First-principles data

Crystal; Space group; Case; Functional; Strain energy [meV per atom]; Mean in-plane stress σ_∥ (positive = tensile) [GPa]
AgAlSeTe; #9; ε_biax = -3.6% in the (001) plane; PET-OMAD-S (machine-learned potential); 11.02; -1.874